According to r2SCAN, mode I cleavage on (11-20) in NbLiO3 (R3c, #161) (LiNbO3-type structure, a corrugated cut whose sides interlock by 0.73 Å, with O outermost on both sides) has a longitudinal elastic stiffness along the plane's normal of 210 GPa.
According to HSE06-D3(BJ)//r²SCAN+rVV10, tetrakis(dimethylamido)hafnium adsorbed on a full inhibitor layer of ethanol (bound by EtOH + OH* → C2H5O* + H2O; 5.9 per nm²), less one molecule per cell, on amorphous HfO2 with 6.7 OH per nm² (1.19 nm² cell) (remark: not checked against measurements; one patch of a glass that a learned potential made) has a molecular adsorption energy (negative if bound) of -0.94 eV.
At the r2SCAN level, an O vacancy with added 2 F near the interface of amorphous Al2O3 on amorphous InGaZnO4 (0.7 Å into the amorphous InGaZnO4 from interface 2) (remark: one site in one model; shallow levels aren't counted) shows a stable charge with the Fermi level at the VBM of amorphous InGaZnO4 of 2 e and a stable charge with the Fermi level at the CBM of amorphous InGaZnO4 of 0.00 e.
According to rev-vdW-DF2//r²SCAN+rVV10, an inhibitor layer of 3-hexyne (bound by hexyne → C6H9* + ½ H2) on bare W(110) (1.48 nm² cell) (remark: r2SCAN+rVV10 missed its lab check on layers' densities and losses) has a reaction energy per added molecule (from 0 to 0.7 per nm²) of -3.72 eV, a reaction energy per added molecule (from 0.7 to 1.3 per nm²) of -3.82 eV, a reaction energy per added molecule (from 1.3 to 2 per nm²) of -3.64 eV, a reaction energy per added molecule (from 2 to 2.7 per nm²) of -3.67 eV, a reaction energy per added molecule (from 2.7 to 3.4 per nm²) of -2.32 eV and a reaction energy per added molecule (from 3.4 to 4 per nm²) of -0.08 eV.
According to B2GP-PLYP-D3(BJ)//ωB97X-D3(BJ), the gas-phase dissociation NiCp2 → NiCp + Cp (remark: not checked against measurements) has a bond dissociation energy at 0 K of 3.01 eV.
At the HSE06-D3//r²SCAN+rVV10 level, H2S adsorbed on fluorinated anatase TiO2(001), with 4.7 terminal F per nm² (coverage 0.78 per nm², intact) (remark: not checked against measurements; the real surface's reconstruction is left out) shows an adsorption energy (negative if bound) of -0.55 eV.
At the r2SCAN level, an O atom (bonded to 1 Ga and 3 Zn; 3.05 Å from the defect) at an O vacancy holding one H (charge +1; as H on metal; the missing O was bonded to 2 In and 1 Zn; nearest metals Zn at 1.8 Å, In at 2.1 Å, In at 2.1 Å, Ga at 3.3 Å and Zn at 3.5 Å) in non-crystalline InGaZnO4 formed by cooling at 3 kelvin per picosecond (remark: not checked against measurements; a learned potential made the glass; without the cell's charged background, about 0.2 eV higher per unit of positive charge; with the core hole its sign may differ) shows an initial-state O 1s binding-energy shift (relative to its element's mean in the defect-free film) of 0.45 eV and an initial-state O 1s binding-energy shift (relative to the same atom without the defect) of 0.25 eV.
According to r²SCAN with semicore states, an O atom (bonded to 2 In and 2 Zn at 2.00 to 2.15 Å) in amorphous In-Zn oxide (In:Zn = 1:1) (defect-free, quenched sample 4) (remark: such values missed their lab check; a learned potential made the glass) has a quadrupole coupling C_Q of ¹⁷O of 2.29 MHz.
At the ωB97X-D3(BJ) level, the transition state of the gas-phase ligand exchange Ti(CH3)Cl3 + Si2H6 → TiH(CH3)Cl2 + SiH3SiH2Cl (singlet path) shows a magnitude of the imaginary frequency of 255 cm-1, a Ti-Si distance (additional bond between the two reactants) of 2.98 Å, a Ti-Si Mayer bond order (additional bond between the two reactants) of 0.24 and a total Hirshfeld charge on the first reactant's atoms of -0.03 e.
At the r²SCAN+rVV10 level, the reaction SiH3Cl(g) → SiH3* + Cl* (dissociative adsorption) at two top atoms that surface each other across a trough (bare Si and bare Si) on otherwise hydrogen-covered silicon (110) surface (in-plane supercell area 1.25 nm²) shows a zero-point correction to the activation barrier (from the adsorbed state) of -0.03 eV, a zero-point correction to the transition-state energy (relative to the separated reactants) of -0.02 eV, a zero-point correction to the adsorption energy before reaction of 0.01 eV and a zero-point correction to the reaction energy (from the separated reactants to the product) of 0.04 eV.
At the r²SCAN+rVV10 level, one H2 molecule in low-k organosilicate glass (SiCOH) with a 2:3 CH3:Si ratio (Si27C18O45H54 supercell) (guest stationary in the most stable position of one cell, its centre 2.69 Å from the nearest atom of the empty glass, nearest guest–host pair H–H at 2.53 Å) (remark: the glass is a bond-switching model) shows a harmonic wavenumber of the guest with the glass held still (highest mode) of 4360 cm-1, a harmonic wavenumber of the guest with the glass held still (2nd highest mode) of 250 cm-1, a harmonic wavenumber of the guest with the glass held still (3rd highest mode) of 210 cm-1, a harmonic wavenumber of the guest with the glass held still (4th highest mode) of 180 cm-1, a harmonic wavenumber of the guest with the glass held still (5th highest mode) of 170 cm-1 and a harmonic wavenumber of the guest with the glass held still (6th highest mode) of 120 cm-1.
According to LAK + Boltzmann transport, annealed O adlayer on CsCl-type RuSi(110), randomly deposited, areal density 8.3 atoms/nm² (configurational average (2 samples), supercell area A = 96 Å²) (remark: the same calculation in r2SCAN missed its lab check on pure metals; a wider cell would probably scatter more) has a diffuseness 1 - p of electron scattering (share of drift momentum lost, 0 if specular) of 0.574, an added resistivity times thickness per surface of a thick film (averaged over current directions) of 18.54 μΩ cm nm, an added resistivity times thickness per surface of a thick film (current along [001]) of 15.37 μΩ cm nm and an added resistivity times thickness per surface of a thick film (current along [1-10]) of 21.78 μΩ cm nm.
At the r²SCAN+rVV10//rev-vdW-DF2 level, adsorbed CF3 on Rh(111) with preadsorbed N at 4.0 atoms/nm² (slab cell with a surface area of 1.01 nm²) (remark: the same calculation in rev-vdW-DF2 missed its lab check on clean surfaces; the slab's lower magnetic state isn't used) shows a formation energy (against HF(g), CH4(g) and H2(g)) of 2.10 eV and a change in adsorption energy from the clean surface (positive if weaker) of 0.10 eV.
At the r²SCAN+rVV10 with HSE06 band edges level, an interstitial titanium atom (Ti_i) in ordered In0.75Al0.25As (P-43m, #215) (ordered alloy) (remark: a lower state may be missing; a charge may not be stable) shows a zero phonon line (electron capture at charge +3) of 0.54 eV, a relaxation energy (electron capture at charge +3) of 0.12 eV, a mean phonon energy (electron capture at charge +3) of 24 meV, a lower bound on the Huang Rhys factor (electron capture at charge +3) of 4.9, a classical barrier to nonradiative capture (electron capture at charge +3) of 0.37 eV and an emission width at 300 K (electron capture at charge +3) of 0.19 eV.
At the r²SCAN on HSE06 geometries level, the zirconium vacancy (VZr) in baddeleyite (ZrO2) (charge -3, spin 1/2, about C1 symmetry, nucleus: Zr with 7 O at 1.92 to 2.32 Å, 2.12 Å from the atom with the most spin) (remark: this charge is never the stable one; the isotropic part is numerically unsure by about 3 MHz; the isotropic part lacks core polarization; in a test radical the isotropic part was over 25% off the all-electron value) shows an isotropic ⁹¹Zr hyperfine coupling a of 9.65 MHz.
According to r²SCAN+rVV10//rev-vdW-DF2, loss of H from the side group of cyclo[C(C(CH2)(CH3))CHCHC(CH3)CHCH]* to the surface, giving cyclo[C(C(CH)(CH3))CHCHC(CH3)CHCH]* + H*, on Ru(10-11) (remark: the same calculation in rev-vdW-DF2 missed its lab check) has an activation barrier from the adsorbed reactant of 0.44 eV and an energy of the transition state relative to the gas-phase reactant of -4.29 eV.